Within rev-vdW-DF2, the band of the symmetric N-H stretch of weakly hydrogen-bonded NH2 bonded to Si (2 modes per cell) at the reacting site before the step N-H* + SiMe3Cl → N-SiMe3* + HCl on β-Si3N4(0001) with 6.0 NH2/nm² and 6.0 NH/nm² (A_cell = 1.5 nm²) is found to have a mean length of the bonds involved in the stretch of 1.021 angstrom.
The band of the O-H stretch of OH bonded to Ge (one mode per cell) at the reacting site after the step H2O(g) → OH* + H* (at the two atoms of one dimer (bare Ge and bare Ge)) on Si (001) (2×1 phase, H-capped elsewhere) (A_cell = 2.4 nm²) was studied in DFT-PBEsol (remark: the product may have lower forms), where its mean length of the bonds involved in the stretch equals 0.974 angstrom.
Within rev-vdW-DF2, the band of the symmetric C-H stretch of CH3 bonded to N (2 modes per cell) at the reacting site after the step O-Hf(C5H5)(NMe2)2* → O-HfH(C5H5)(NMe2)* + MeN=CH2 (earlier: HfCp(NMe2)3 binds at O-H and loses NMe2 as HNMe2) on α-cristobalite SiO2(101) with 4.9 single silanols per nm² (1.6 nm² cell) (remark: the product may have lower forms) is found to have a mean length of the bonds involved in the stretch of 1.108 angstrom.